Simulation summary

Calculations on Ti2RhC (R-3m) with HSE12s yield an electronic density of states near the Fermi level (within about 0.4 eV) of 0.481 states/eV per atom.